At the optB88-vdW level, In3Ga3Sb2As4 in Cm (remark: doubtful: it includes the strain energy of another functional's geometry) shows a mixing enthalpy with respect to R3m InGaSb2 and R3m InGaAs2 of 13.46 meV/atom.